S5 Se3 W4 (#1) was studied in PBE+D3(BJ), where its relative energy vs. the Cm ordering with 45% heteroatomic pairs equals -1.897 meV atom⁻¹.